First-principles data

MACE-MPA-0 (machine-learned potential) gives Co₃Ni (#166) a bulk modulus of 205 GPa.

r²SCAN predicts that Li8WSe3O16 (P2) has a formation enthalpy of -1.70 eV/atom.

HSE12s+SOC predicts that IrTi (#123) has an electronic DOS in a window of about ±0.2 eV centered on the Fermi energy of 0.594 states/eV per atom and an average Fermi velocity of 5.489 10⁵ m/s.

PET-OMAD-S (machine-learned potential) gives N₂TiV (#166) (-2.4% uniaxial strain along [11-20]) an atomic volume of 8.8 Å3/atom.

PBEsol predicts that GaNiSc (#189) (remark: doubtful) has an electronic DOS in a window of about ±0.2 eV centered on the Fermi energy of 0.730 states/eV per atom.

r2SCAN+D3(BJ) predicts that C4H12Br4FeP (F-43m) (-1% biaxial strain in the (001) plane) has a ρ of 2.362 g/cm^3, a mean nearest-neighbour (NN) spacing of 1.406 Å, a smallest first-neighbour distance of carbon of 1.090 Å, a distance from carbon to the furthest atom in its first coordination sphere of 1.090 Å and a strain perpendicular to the (001) plane of 0.618 %.

PBEsol gives CsNa₂SbSe₄ (#121) (+1.6% uniaxial strain along [100], other dimensions held) a calculated E_gap of 1.52 eV.

r²SCAN predicts that FeGa₅Ta (#123) (-2.25% biaxial strain in the (001) plane, other dimensions held) has a mean nearest-neighbour (NN) spacing of 2.480 Å, a smallest first-neighbour distance of tantalum of 2.782 Å and a distance from tantalum to the furthest atom in its first coordination sphere of 2.791 Å.

PET-OMat-S (machine-learned potential) predicts that MnRu5 (Amm2) has an atomic volume of 13.4 Å3/atom.

r²SCAN gives CaAlF6 (Fm-3m) an electronic DOS in a window of about ±0.2 eV centered on the Fermi energy of 1.409 states/eV per atom.

HSE06 predicts that CaAu5Si2 (Immm) (-1% uniaxial strain along [010]) has a calculated E_gap of 0.00 eV.

HSEsol predicts that Co₂Ti₅ (#15) (at 10 GPa) has a calculated E_gap of 0.00 eV.

LDA gives C₈H₆CrSe₄ (#2) an atomic volume of 14.2 Å3/atom.

M05-2X gives thallium fluoride (TlF) (#57) a calculated E_gap of 6.00 eV.

PET-OMAD-S (machine-learned potential) predicts that Al₅Rh₂Ta (#139) (at 6 GPa) has a Voigt–Reuss–Hill shear modulus of 88.75 GPa, a modulus of elasticity (Hill average) of 227.2 GPa, an elastic modulus C11 of 248.4 GPa, an elastic modulus C12 of 119.7 GPa, an elastic modulus C13 of 139.8 GPa and an elastic modulus C33 of 258.0 GPa.

PBEsol gives CoNi₂Pb (#123) an electronic DOS in a window of about ±0.2 eV centered on the Fermi energy of 1.046 states/eV per atom, an average Fermi velocity of 1.656 10⁵ m/s, a spin polarization near the Fermi level of -76.66 % and a highest spin moment of any atom of 0.878 Bohr magnetons.

r²SCAN gives AuCoTi₂ (#123) a unit-cell parameter a of 2.970 Å, a lattice constant c of 6.868 Å, a ρ of 9.634 g/cm^3 and a mean nearest-neighbour (NN) spacing of 2.651 Å.

PBEsol predicts that Ni2CuAl6 (Immm) has an electronic DOS in a window of about ±0.2 eV centered on the Fermi energy of 0.383 states/eV per atom.

HSE06 gives Cu3IrGa8 (Pm-3m) (remark: doubtful) an electronic DOS in a window of about ±0.4 eV centered on the Fermi energy of 0.326 states/eV per atom.

As measured, unstrained BiO2Y2 (I4/mmm) has a band gap of 0 eV (a metal, no gap). HSE06 gives BiO₂Y₂ (#139) (+1.2% uniaxial strain along [100]) a calculated E_gap of 0.00 eV.

HSEsol predicts that CoSb2-type iridium pernitride (-2.25% biaxial strain in the (100) plane) has a calculated E_gap of 1.08 eV.

LAK predicts that TiW₄ (#87) has an electronic DOS in a window of about ±0.2 eV centered on the Fermi energy of 0.563 states/eV per atom.

r²SCAN gives Co₇Ir (#187) a ρ of 11.17 g/cm^3, a mean nearest-neighbour (NN) spacing of 2.484 Å, a unit-cell parameter a of 5.052 Å, a lattice constant c of 4.068 Å and an avg. NN distance at the Ir site (12 neighbors) of 2.526 Å.

RPA@r2SCAN gives Al₃CoW₂ (#166) a formation enthalpy of -0.20 eV/atom.

evGW@r2SCAN predicts that C₂H₄N₂S₂ (#14) (at 1 GPa) has a calculated direct gap E_g,dir of 4.611 eV.

HISS predicts that C₉H₁₁ClN₂O (#2) (at 1.5 GPa) (remark: doubtful) has an orientationally averaged effective hole mass (harmonic average) of 1.517 m0.

HSE06 predicts that ordered Cs₂Rb₀.₅K₀.₅P (#187) has an atomic volume of 43.4 Å3/atom.

rSCAN predicts that NaAg2AlF6 (Fm-3m) has a calculated direct gap E_g,dir of 3.196 eV.

BLYP predicts that BaScRhO6 (P312) (remark: doubtful: it includes the strain energy of another functional's geometry) has a formation enthalpy of -1.90 eV/atom.

PET-OMat-S (machine-learned potential) gives CuTiV (#65) a Voigt–Reuss–Hill shear modulus of 36.27 GPa, a modulus of elasticity (Hill average) of 99.65 GPa, a ν_H of 0.374, a longitudinal sound speed in the polycrystalline material of 5.298 km s⁻¹, a polycrystalline shear wave velocity of 2.379 km s⁻¹ and a Debye characteristic temperature from elastic data of 331.3 K.

PBEsol predicts that BaKSb (#189) has a Debye characteristic temperature from elastic data of 175.4 K.

rVV10 gives carbon diselenide (CSe₂) (#64) (remark: without LO-TO splitting) an ω_max(Γ) of 1233 cm-1.